DFT results

Compound; Symmetry; Functional; Bulk modulus K [GPa]
LuRu3O9; P21/m; r2SCAN; 163